## Si–N bond cleavage by F⁻ in the silicon nitride cluster model SiF3-NHSiH3 in aqueous solution, with 2 extra explicit water molecules and 1 M etchant, via an associative route
DLPNO-CCSD(T)/CBS//B3LYP-D4 plus ωB97M-V/SMD solvation results
remark: this method missed its lab check; the change with temperature is unreliable; ωB97M-V's Si-N barriers are far below those from measured etch rates
log10 of the per-bond transition state theory rate in s⁻¹ at 80 °C in 1 M etchant: 3.3

## the aqueous cleavage of the Si-N bond of Si(OH)3-NHSi(OH)3 (a cluster model of silicon nitride) by F⁻ with NH4⁺, 3 further explicit waters, etchant at 1 mol/L, its parts already together, associative path
PBE0-D3(BJ)/SMD//B3LYP-D4 results
remark: this method missed its lab check; the change with temperature is unreliable; ωB97M-V's Si-N barriers are far below those from measured etch rates
log10 of the per-bond transition state theory rate in s⁻¹ at 80 °C with 1 M preformed etchant complex: 5.8

## the aqueous cleavage of the Ge-Ge bond of GeH2(GeH3)-GeH3 (a cluster model of germanium) by HF2⁻, 1 further explicit water, etchant at 1 mol/L, direct path with no adduct
ωB97M-V/C-PCM//B3LYP-D4 results
remark: this method missed its lab check; the change with temperature is unreliable; a lower path may exist; with so few waters the barrier may be far off; ωB97M-V's barriers for Ge and SiGe are far above those from measured etch rates
log10 of the per-bond transition state theory rate in s⁻¹ at 80 °C in 1 M etchant: -10.1

## the aqueous cleavage of the Sn-N bond of Sn(OH)3-NHSn(OH)3 (a cluster model of the oxidised surface of a nitride of Sn) by F⁻, 3 further explicit waters, etchant at 1 mol/L, a path on which the metal first binds the new group
LC-ωPBE-D3(BJ)/SMD//B3LYP-D4 results
remark: this method missed its lab check; the metal has fewer neighbors than in many solids, so may react far more easily than its film; the metal may hold too few waters; ωB97M-V's barriers on metals are below measured ones; forms with a further bridge, which can be much lower, were left out
log10 of the per-bond transition state theory rate in s⁻¹ at 25 °C in 1 M etchant: 0.9

## aqueous-phase reaction of OH⁻ with the hydrogen-terminated Si10 cage that cleaves the Si(OH)-Si bond at a corner representing the (111) surface, with 3 extra explicit water molecules and 1 M etchant, via an associative route
LC-ωPBE-D3(BJ)/SMD//B3LYP-D4 results
remark: this method missed its lab check; the change with temperature is unreliable
log10 of the per-bond transition state theory rate in s⁻¹ at 80 °C in 1 M etchant: 3.3

## Ge-H cleavage reaction between F⁻(aq) and the GeH2(SiH3)-H cluster model of SiGe, explicit solvation by 3 extra waters, 1 molar etchant, direct channel, not via an adduct
ωB97M-V/C-PCM//B3LYP-D4 results
remark: this method missed its lab check; the change with temperature is unreliable; ωB97M-V's barriers for Ge and SiGe are far above those from measured etch rates
log10 of the per-bond transition state theory rate in s⁻¹ at 80 °C in 1 M etchant: -13.1

## Ge–Ge bond rupture on HF2⁻ attack in aqueous medium (germanium represented by the cluster Ge(OH)F2–GeH3), with 3 extra explicit water molecules and 1 M etchant, via an associative route
ωB97M-V/C-PCM//B3LYP-D4 results
remark: this method missed its lab check; the change with temperature is unreliable; B3LYP-D4 and ωB97M-V disagree, so the saddle may be misplaced; ωB97M-V's barriers for Ge and SiGe are far above those from measured etch rates
log10 of the per-bond transition state theory rate in s⁻¹ at 80 °C in 1 M etchant: -8.0

## H3PO4-mediated splitting of the Zr–O bond in the Zr(OSiH3)2(OH)-OSiH3 cluster model of zirconium silicate in aqueous media, plus 3 explicit H2O, etchant conc. 1 M, route beginning with attachment of the incoming group to the metal
PBE0-D3(BJ)/SMD//B3LYP-D4 results
remark: this method missed its lab check; the change with temperature is unreliable; the metal has fewer neighbors than in many solids, so may react far more easily than its film; the metal may hold too few waters; ωB97M-V's barriers on metals are below measured ones; forms with a further bridge, which can be much lower, were left out
log10 of the per-bond transition state theory rate in s⁻¹ at 80 °C in 1 M etchant: 4.1
log10 of the per-bond transition state theory rate in s⁻¹ at 160 °C in 1 M etchant: 5.8

## breaking of the Al-O bond in a cluster model of Al2O3, AlF2(H2O)-OAl(OH)2(H2O), on reaction with OH⁻ in the aqueous phase, hydrolysis reaction, 3 additional explicit waters, etchant concentration 1 mol/L
PBE0-D3(BJ)/SMD//B3LYP-D4 results
remark: this method missed its lab check; the change with temperature is unreliable; the metal has fewer neighbors than in many solids, so may react far more easily than its film; the metal may hold too few waters; ωB97M-V's barriers on metals are below measured ones; forms with a further bridge, which can be much lower, were left out
log10 of the per-bond transition state theory rate in s⁻¹ at 80 °C in 1 M etchant: 11.4

## the aqueous oxidation of the Si-H bond of SiH2(NH2)-H (a cluster model of hydrogen-rich nitride or polysilazane) by peracetic acid, 3 further explicit waters, etchant at 1 mol/L, multistep oxidation
ωB97M-V/C-PCM//B3LYP-D4 results
remark: this method missed its lab check; the change with temperature is unreliable; probably overstates the barrier, as another protonated group would leave first
log10 of the per-bond transition state theory rate in s⁻¹ at 80 °C in 1 M etchant: 2.2

## breaking of the Si-O bond in a cluster model of SiO2, Si(OSiH3)F2-OSiH3, on reaction with OH⁻ in the aqueous phase, with 2 extra explicit water molecules and 1 M etchant, via an associative route
LC-ωPBE-D3(BJ)/SMD//B3LYP-D4 results
remark: this method missed its lab check; the change with temperature is unreliable
log10 of the per-bond transition state theory rate in s⁻¹ at 80 °C in 1 M etchant: 3.5

## reaction In(OH)2(H2O)-AsH2 + CH3COOH (aq, In-As cleavage, InAs cluster model), plus 3 explicit H2O, etchant conc. 1 M, route beginning with attachment of the incoming group to the metal
PBE0-D3(BJ)/SMD//B3LYP-D4 results
remark: this method missed its lab check; the metal has fewer neighbors than in many solids, so may react far more easily than its film; the metal may hold too few waters; ωB97M-V's barriers on metals are below measured ones
log10 of the per-bond transition state theory rate in s⁻¹ at 25 °C in 1 M etchant: -3.6